Simulation summary

formula, space group, system, theory, remark, result
an extra La atom in amorphous La2Si2O7, -, "charge +1, Fermi level at mid-gap, mean over cells' lowest sites", r²SCAN+rVV10 on r²SCAN geometries, not checked against measurements; a learned potential made the glass, solution energy (against bulk La) -2.51 eV; solution energy (against a free La atom) -6.73 eV
amorphous In-Ga-Zn oxide (In:Ga:Zn = 3:1:1), -, "O atom (of a hydroxyl; neighbours Ga at 1.96 Å (which has 6 O), In at 2.14 Å (5 O); H at 0.981 Å; 0.98 Å from the defect) at an O vacancy holding two H (charge +2; as one H on metal and a hydroxyl; the missing O was bonded to 2 In and 1 Ga; nearest metals Ga at 1.7 Å, In at 2.3 Å, In at 2.9 Å, In at 3.3 Å and Zn at 3.4 Å)", HSE06 ΔSCF on r²SCAN geometries, "a learned potential made the glass; includes a lasting rearrangement of the glass; without the cell's charged background, about 0.2 eV higher per unit of positive charge", core-level O 1s binding-energy shift (relative to its element's mean in the defect-free film) 1.63 eV
amorphous indium gallium oxide with an atomic In:Ga ratio of 1:1, -, "O atom (neighbours Ga at 2.01 Å (which has 5 O), In at 2.12 Å (5 O), In at 2.16 Å (5 O), In at 2.32 Å (5 O); 2.4 Å from the defect) at an O vacancy (charge +2; the missing O was bonded to 1 In and 2 Ga; nearest metals Ga at 1.9 Å, Ga at 2.1 Å, In at 2.4 Å, In at 3.4 Å and In at 3.6 Å), spectrum broadened by 1 eV, photon energies calibrated using the experimental ZnO peak", r²SCAN with half a core hole, such values missed their lab check; a learned potential made the glass, onset of the O K-edge absorption (where the cross-section reaches 0.25 Mb) 531.96 eV; centroid of the O K-edge absorption (over 528 to 548 eV) 538.53 eV; peak energy of the O K-edge absorption (1st of 3 peaks) 533.5 eV; peak energy of the O K-edge absorption (2nd of 3 peaks) 538.5 eV; peak energy of the O K-edge absorption (3rd of 3 peaks) 544.8 eV
"fourth transition state for breaking the Si-N bond of Si(NH2)(OH)2-N(SiH3)2 by H2F3⁻ in water, with Si(NH2)(OH)2-N(SiH3)2 as a cluster model of silicon nitride", -, "3 further explicit waters, etchant at 1 mol/L, associative path; at this point: Si-N breaks", B3LYP-D4/C-PCM, -, Si-N distance (bond to the leaving group) 2.489 Å; magnitude of the imaginary frequency 100 cm-1
monoclinic zirconium oxide, -, "substitutional Cu impurity at the Zr site (CuZr), N↑ − N↓ equivalent to 2 μB at q = +1 and 1 μB at q = 0", HSE, the same atoms are lower as another defect; such values missed their lab check, "effective phonon energy (charge +1, along the +1/0 configuration coordinate) 28 meV; relaxation energy (charge 0, from the geometry of charge +1) 1.04 eV; Huang Rhys factor (charge 0, from the geometry of charge +1) 26; effective phonon energy (charge 0, along the +1/0 configuration coordinate) 33 meV; emission width at 0 K (electron capture at charge +1) 0.49 eV"
uncovered Ni(111) surface, -, "reaction NH3 → NH2* + H* (dissociative adsorption), periodic surface cell, 0.83 nm²", transition-state theory on rev-vdW-DF2//r²SCAN+rVV10, r2SCAN+rVV10 missed its lab check on barriers, "log10 of the rate of crossing the barrier in s⁻¹ (from the gas at 1 Torr, per free site, 200 °C) -0.1; log10 of the rate of crossing the barrier in s⁻¹ (from the gas at 1 Torr, per free site, 300 °C) 0.4; log10 of the rate of crossing the barrier in s⁻¹ (from the gas at 1 Torr, per free site, 400 °C) 0.8; log10 of the rate constant of crossing the barrier in s⁻¹ (from the adsorbed state, 100 °C) -2.6; log10 of the rate constant of crossing the barrier in s⁻¹ (from the adsorbed state, 200 °C) 0.6; log10 of the rate constant of crossing the barrier in s⁻¹ (from the adsorbed state, 300 °C) 2.6"
IGZO, "P2/m, No. 10", "O vacancy (VO), Ga and Zn ordered in rows, charge +1, spin 1/2, on the O site with 3 In and 1 Zn at a mean 2.12 Å, about Cs symmetry, nucleus: In with 5 O at 2.12 to 2.20 Å, with the most spin", HSE, this charge is never the stable one; the isotropic part lacks core polarization, principal ¹¹⁵In hyperfine value (smallest in size) 1013 MHz; principal ¹¹⁵In hyperfine value (middle in size) 1014 MHz; principal ¹¹⁵In hyperfine value (largest in size) 1106 MHz
amorphous indium zinc oxide with an atomic In:Zn ratio of 1:3, -, "Zn atom (bonded to 4 O; 2.75 Å from the defect) (the lower in shift of 2 such) at interstitial H (charge -1; as a hydroxyl; nearest metals Zn at 2.4 Å, Zn at 2.4 Å, Zn at 2.7 Å, Zn at 2.8 Å and Zn at 2.9 Å)", r²SCAN, "not checked against measurements; a learned potential made the glass; it may ionize in a larger cell; metals trap two of the electrons, and in HSE06 such forms are almost never as stable as charge +1; includes a lasting rearrangement of the glass; without the cell's charged background, about 0.2 eV higher per unit of positive charge; with the core hole its sign may differ", initial-state Zn 1s binding-energy shift (relative to its element's mean in the defect-free film) -0.20 eV; initial-state Zn 1s binding-energy shift (relative to the same atom without the defect) -0.27 eV